First-principles data

ZnIn4 [I4/m] by r²SCAN => permittivity at 633 nm (ε1) -45, permittivity at 633 nm (ε2) 15
CaAg2Sn2 [C2/m] by r²SCAN => electrons per atom (filled shells, Ag 4d) 9.8, band centre from the Fermi level (filled shells, Ag 4d) -4.99 eV, electrons per atom (filled shells, Sn 5s) 1.6, band centre from the Fermi level (filled shells, Sn 5s) -7.53 eV, electrons per atom (filled shells, Sn 5p) 3.4, band centre from the Fermi level (filled shells, Sn 5p) -2.49 eV